Computed values

[r²SCAN shifted to the HSE06 gap] CsCdInF6 (space group Imma, orthorhombic): refractive index for 589 nm light polarised parallel to the a-axis = 1.47, refractive index along the b axis at 589 nm = 1.46, c-axis refractive index at 589 nm = 1.47
[hybrid DFT (HSE06)] LaSbF8 (space group P21/m, monoclinic): calculated minimum direct band gap = 6.42 eV, calculated Eg (with SOC) = 6.41 eV, calculated smallest direct gap including spin–orbit coupling (SOC) = 6.41 eV
[DFT (r2SCAN)] GdCoOsSi2 (space group I-4m2, tetragonal): gadolinium electric field gradient (Vzz) = -12.7 ×10²¹ V/m², Gd-site field-gradient asymmetry parameter = 0.00, absolute value of eQV_zz/h at the gadolinium nucleus = 391 MHz, Gd NQR frequency ν_NQR (highest line) = 196 MHz, cobalt electric field gradient (Vzz) = -1.09 ×10²¹ V/m², Co-site field-gradient asymmetry parameter = 0.02
[DFT (r2SCAN)] V3Rh (space group Pm-3n): C11 = 440 GPa, C12 = 131 GPa, C44 = 94.7 GPa
[DFT (r2SCAN)] Sr2Mg (space group I4/mmm, tetragonal): strontium electric field gradient (Vzz) = -0.13 ×10²¹ V/m², Sr-site field-gradient asymmetry parameter = 0.00, absolute value of eQV_zz/h at the strontium nucleus = 0.960 MHz, Sr NQR frequency ν_NQR (highest line) = 0.160 MHz, magnesium electric field gradient (Vzz) = 0.18 ×10²¹ V/m², Mg-site field-gradient asymmetry parameter = 0.00
[DFT (r2SCAN)] Tb4Co3Ga16 (space group P4/mmm): interband ε2 at 3 eV = 24, interband ε2 at 5 eV = 8.7
[DFT (r2SCAN)] TiCrB4 (space group Immm, orthorhombic): mean Ti Bader volume = 8.0 Å3, mean Cr Bader volume = 8.7 Å3, mean B Bader volume = 8.1 Å3
[r²SCAN+rVV10] Rb3PrBi2S6 (space group C2/m, monoclinic) (remark: 4f levels left out): E above hull = 0.0 meV atom⁻¹, density = 4.85 g/cm^3, formation energy with SOC = -1.281 eV atom⁻¹
[r²SCAN+U] TiTa2O6 (space group P42/mnm, tetragonal): bulk/shear modulus ratio = 2.24, longitudinal elastic wave velocity (vl) = 6.33 km/s, shear sound velocity = 3.35 km/s, average acoustic velocity = 3.75 km/s, Debye temperature θD = 490 K, lower limit of lattice thermal conductivity = 1.4 W/m-K
[r²SCAN+SOC] Ba3YRu2O9 (space group P63/mmc, hexagonal): MCA constant = -2.86 MJ/m³, MCA energy = -2.0 meV per magnetic atom
[r²SCAN+U] K2MoF5 (space group C2/c): magnetic moment = 0.00 μB/atom
[r²SCAN+U] Ba3MgMo2O9 (space group C2): average electron effective mass = 1.80 m0